Simulation summary

1. CoHfNiZr in #216, cell parameters taken from HfZrRuCo: r2SCAN meta-GGA elastic Debye temperature 303.1 K
2. Ba2NbO6Tl in #12: MACE-MPA-0 (machine-learned potential) elastic Debye temperature 295.9 K
3. Nb5Sn in #65: DFT (PBEsol) elastic Debye temperature 312.2 K
4. TaMoN2 in Pmma: HSE06 hybrid DFT elastic Debye temperature 619.8 K
5. Pd6Pt in #12, cell parameters taken from Rh6Pt: r2SCAN meta-GGA elastic Debye temperature 299.6 K
6. MoIrSi in Pnma: DFT (PBEsol) elastic Debye temperature 419.0 K
7. Co2CrSn in #225: DFT (PBEsol) elastic Debye temperature 422.2 K
8. CdKSe4SnTl in #23: DFT (PBEsol) elastic Debye temperature 167.1 K
9. Al2AsP in #160: PET-OMAD-S (machine-learned potential) elastic Debye temperature 422.4 K
10. InAlAsSb in Pmc21, on the lattice of InAlPSb: DFT (PBEsol) elastic Debye temperature 250.5 K
11. SbSc2Se in #59: DFT (PBEsol) elastic Debye temperature 344.9 K
12. Ag3BiSe4 in #121: PET-OMat-S (machine-learned potential) elastic Debye temperature 133.8 K
13. AlKTe2 in #15: DFT (PBEsol) elastic Debye temperature 134.8 K
14. Ga2AlAs3 in C222: PET-OMat-S (machine-learned potential) elastic Debye temperature 337.7 K
15. BiCo2GaNb2 in #122: HSE06 hybrid DFT elastic Debye temperature 390.2 K
16. PbSi2SnTi4 in #10: DFT (PBEsol) elastic Debye temperature 296.4 K
17. FHfN in #166: DFT (PBEsol) elastic Debye temperature 378.1 K
18. HfNTi in #129, cell parameters taken from HfCrN: r2SCAN meta-GGA (remark: doubtful) elastic Debye temperature 493.6 K
19. B2 PdY: MEAM (force field) elastic Debye temperature 291.6 K
20. HfZrO4 in Pm: DFT (PBEsol) elastic Debye temperature 500.9 K
21. CdZn3S3Te in R3m: N12 elastic Debye temperature 279.5 K
22. HfLa2Li2Pt4Zr in #21: r2SCAN meta-GGA elastic Debye temperature 156.2 K
23. Pb3Pd2Zr in #42: DFT (PBEsol) elastic Debye temperature 165.8 K
24. GaIn3P4 in #121: DFT (PBEsol) elastic Debye temperature 321.1 K